RbVBr3 [P63/mmc], (10-10) surface, 6.3 Å film / PBEsol / electron affinity 2.34 eV